{"compound": "monoclinic hafnium oxide", "space_group": "P21/c", "system": "Cu at an interstitial site complexed with Hf-site Y, charge -1, spin 1/2, about C1 symmetry, nucleus: O with 4 Hf at 2.10 to 2.32 Å, 2.88 Å from the atom with the most spin", "method": "DD-PBE0 on HSE06 geometries", "remark": "this charge is never the stable one", "isotropic hyperfine parameter a for ¹⁷O [MHz]": -15.3, "uniaxial hyperfine constant b of the oxygen-17 nucleus (A∥ = a + 2b) [MHz]": -7.57, "electric quadrupole interaction constant eQV_zz/h of O-17 [MHz]": -0.52, "∫(ρ↑ − ρ↓) dV over the atom's Voronoi cell [electrons]": 0.068}
{"compound": "sapphire (alumina)", "system": "Al-site Si complexed with Al-site Ca, charge +1, spin 1/2, about C1 symmetry, nucleus: O with 4 Al at 1.84 to 1.98 Å, 2.8 Å from the atom with the most spin", "method": "r²SCAN on HSE06 geometries", "remark": "in a test radical the isotropic part was over 25% off the all-electron value", "isotropic hyperfine parameter a for ¹⁷O [MHz]": -4.71, "uniaxial hyperfine constant b of the oxygen-17 nucleus (A∥ = a + 2b) [MHz]": -5.23}
{"compound": "monoclinic gallium oxide", "system": "Ga-site Li complexed with Ga-site Al, charge +1, spin 3/2, on the Ga site with 4 O at a mean 1.84 Å and the Ga site with 6 O at a mean 2.00 Å, about C1 symmetry, nucleus: O with 1 Al at 1.94 Å, 1 Li at 1.94 Å and 1 Ga at 2.05 Å, with the most spin", "method": "PBEsol on HSE06 geometries", "remark": "the ground state is unsure", "isotropic hyperfine parameter a for ¹⁷O [MHz]": -8.87, "uniaxial hyperfine constant b of the oxygen-17 nucleus (A∥ = a + 2b) [MHz]": -33.4, "electric quadrupole interaction constant eQV_zz/h of O-17 [MHz]": -10.2, "∫(ρ↑ − ρ↓) dV over the atom's Voronoi cell [electrons]": 0.722}
{"compound": "monoclinic zirconia", "space_group": "P21/c", "system": "Zr-site Ru, charge +1, spin 3/2, about C1 symmetry, nucleus: O with 1 Ru at 2.04 Å and 3 Zr at 2.19 to 2.34 Å, 2.04 Å from the atom with the most spin", "method": "r²SCAN on HSE06 geometries", "remark": "in a test radical the isotropic part was over 25% off the all-electron value", "isotropic hyperfine parameter a for ¹⁷O [MHz]": -6.12, "uniaxial hyperfine constant b of the oxygen-17 nucleus (A∥ = a + 2b) [MHz]": 2.88}
{"compound": "ordered Hf0.5Zr0.5O2", "space_group": "Pc", "system": "Hf-site Cr, polar orthorhombic phase, Hf and Zr in alternate (001) planes, charge 0, spin 1, about C1 symmetry, nucleus: O with 1 Cr at 1.79 Å, 1 Hf at 2.32 Å and 1 Zr at 2.32 Å, 1.79 Å from the atom with the most spin", "method": "r²SCAN on HSE06 geometries", "remark": "in a test radical the isotropic part was over 25% off the all-electron value", "isotropic hyperfine parameter a for ¹⁷O [MHz]": 4.22, "uniaxial hyperfine constant b of the oxygen-17 nucleus (A∥ = a + 2b) [MHz]": -7.50}
{"compound": "rutile germanium dioxide", "space_group": "P42/mnm", "system": "Ge-site Os, charge 0, spin 1, about D2h symmetry, nucleus: O with 3 Ge at 1.86 to 1.93 Å, 3.47 Å from the atom with the most spin, mean of 4 alike", "method": "DFT-HSE06", "isotropic hyperfine parameter a for ¹⁷O [MHz]": -1.39, "uniaxial hyperfine constant b of the oxygen-17 nucleus (A∥ = a + 2b) [MHz]": -0.30, "electric quadrupole interaction constant eQV_zz/h of O-17 [MHz]": 8.01, "EFG asymmetry (Vxx − Vyy)/Vzz": 0.03, "∫(ρ↑ − ρ↓) dV over the atom's Voronoi cell [electrons]": 0.001, "net p-electron spin within the atom's projector augmented-wave sphere [electrons]": 0.001}
{"compound": "MgO", "space_group": "Fm-3m", "system": "Sc on Mg's site next to a vacancy of Mg, charge 0, spin 1/2, about Cs symmetry, nucleus: O with 5 Mg at 2.14 to 2.22 Å, with the most spin", "method": "PBEsol on HSE06 geometries", "remark": "HSE06, which gave the structure, may spread the hole too far", "isotropic hyperfine parameter a for ¹⁷O [MHz]": -22.2, "uniaxial hyperfine constant b of the oxygen-17 nucleus (A∥ = a + 2b) [MHz]": -67.5, "electric quadrupole interaction constant eQV_zz/h of O-17 [MHz]": -7.83, "∫(ρ↑ − ρ↓) dV over the atom's Voronoi cell [electrons]": 0.462}